First-principles data

DFT (LDA) gives wurtzite AlN with Zn on 8.33% of the cation sites and Ti on 8.33% of the cation sites ((0001) film at -2% biaxial strain, one quasi-random Al40Zn4Ti4N48 cell, single domain) (remark: not checked against measurements) an elastic modulus C11 of 394 GPa, an elastic modulus C12 of 174 GPa, an elastic modulus C13 of 128 GPa, an elastic modulus C33 of 377 GPa and an elastic modulus C44 of 94 GPa. hybrid DFT (HSE06) gives V/N co-substituted polar orthorhombic ZrO2, V at 12.5% of the cation sublattice and N at 6.25% of the anion sublattice (stress-free, one quasi-random Zr28V4O60N4 cell, single domain, axis 1 the long one and 3 along the polarization as counted from fluorite) (remark: not checked against measurements; the polar phase is strongly distorted; a more distorted form of the stress-free polar phase is lower) an elastic modulus C11 of 243 GPa, an elastic modulus C22 of 371 GPa, an elastic modulus C33 of 352 GPa, an elastic modulus C23 of 134 GPa, an elastic modulus C13 of 67 GPa and an elastic modulus C12 of 114 GPa. DFT-PBEsol gives (Li, Ti)-codoped w-AlN with Li on 2.08% and Ti on 4.17% of cation sites (stress-free, one quasi-random Al45Ti2LiN48 cell, single domain) (remark: not checked against measurements) an elastic modulus C11 of 359 GPa, an elastic modulus C12 of 135 GPa, an elastic modulus C13 of 110 GPa, an elastic modulus C33 of 319 GPa and an elastic modulus C44 of 106 GPa. DFT-PBEsol gives B-substituted wurtzite AlN (16.7% cation-site substitution) ((0001) film at -1% biaxial strain, one quasi-random Al40B8N48 cell, single domain) (remark: not checked against measurements) an elastic modulus C11 of 433 GPa, an elastic modulus C12 of 160 GPa, an elastic modulus C13 of 119 GPa, an elastic modulus C33 of 401 GPa and an elastic modulus C44 of 119 GPa.